LuIn2Al in #123 by vdW-DF2 -> heat of formation -0.16 eV per atom
AlB2-type BaGa2 in #191 by DFT (PBEsol) -> ρλ along the c-axis 36.19 10⁻¹⁶ Ω m²
Hf3Sn in #223 by HSE06 hybrid DFT -> cell volume per atom 21.8 Å^3/atom
NaBaAgSnS4 in #82 by r2SCAN meta-GGA -> harmonic mean of the directional hole effective masses 1.074 m₀
NaLuO2 in #194, +2% [1-100] uniaxial strain, lateral dimensions fixed by r2SCAN+rVV10 -> energy relative to the unstrained structure 4.066 meV per atom, axial stress under uniaxial loading (tensile positive) 4.903 GPa
AlPS3Se in #1, (001)-plane biaxial strain: +1.6%, cell clamped out of plane by DFT-LDA -> computed smallest valence-to-conduction band gap at the same k-point 2.086 eV
alpha-cristobalite SiO2 in P41212, +3% uniaxial strain along [001] by HSE06 hybrid DFT -> computed band-gap energy 7.34 eV; vs experiment: unstrained SiO2 (quartz, P3121): band gap = 9.0 eV (approximate)
Na2PdPtP2S8 in #69 by HSE12 -> computed band-gap energy 2.53 eV
gallium niobate (GaNbO4) in #63, at the lattice parameters of LuNbO4 by HSE06 hybrid DFT -> computed band-gap energy 4.57 eV
BaCu2Sn2 in C2/m by DFT (PBEsol) (remark: without LO-TO splitting) -> top zone-centre optical mode 202 1/cm
MgFeF6 in #148, biaxially strained by +0.8% in the (0001) plane by r2SCAN meta-GGA -> highest spin magnetic moment among all atomic sites 3.391 μB
Ba2Sn3O8 in C2/m, -1.5% biaxial strain in the (001) plane by HISS -> computed band-gap energy 4.98 eV
Be2Zn3Se4Te in R3m by r2SCAN meta-GGA -> lowest optical phonon frequency at Γ (imaginary shown as negative) 41.05 1/cm
Cd3Zn2Se2Te3 in R3m, +0.75% biaxial strain in the (0001) plane by PET-OMat-S (machine-learned potential) -> cell volume per atom 31.3 Å^3/atom
Ba2Au in #164 by PET-OMat-S (machine-learned potential) -> cell volume per atom 53.3 Å^3/atom
ScAlN2 in P3m1, +1% biaxial strain in the (11-20) plane by PBEsol on HSE06 bands + SOC -> μn (directional avg., T = 300 K) 69.30 cm² V⁻¹ s⁻¹, 300 K electron mobility averaged within the strain plane 57.55 cm² V⁻¹ s⁻¹, cross-plane electron mobility (normal to the strained plane, 300 K) 92.79 cm² V⁻¹ s⁻¹